First-principles data

| formula | symmetry | system | theory | remark | change in arsenic 3d binding energy from its perfect-crystal value [eV] |
|---|---|---|---|---|---|
| CuAu-I ordered InGaAs2 | P-4m2 | Ir on Ga's site, In and Ga in alternate (001) planes (the real alloy is mostly random), charge +2, atom: As with 1 Ir at 2.37 Å, 1 Ga at 2.56 Å and 2 In at 2.70 Å, 2.4 Å from the defect | HSE06 ΔSCF on r²SCAN geometries | such values missed their lab check; one k-point can split like atoms by about 0.3 eV | 0.75 |
| zinc-blende GaAs | F-43m | As on Ga's site next to Mg on Ga's site, charge +1, atom: As with 4 As at 2.44 to 2.49 Å, part of the defect | HSE06 ΔSCF on r²SCAN geometries | such values missed their lab check; one k-point can split like atoms by about 0.3 eV | 2.25 |